Calculated properties

Within r2SCAN+rVV10, Y$_8$Pt$_3$Te$_4$Se (space group R$\bar{3}$m, No. 166) is found to have an E$_{form}$ of -1.5 eV per atom.
Within r2SCAN+rVV10, AgInAl$_4$Se$_8$ (space group C2, No. 5) is found to have an energy separation ΔE to the next valence band of 0.00 eV.